r2SCAN+rVV10 run on CoFe7 [P-6m2, no. 187], 4 GPa finished: volume = 10 Å³/atom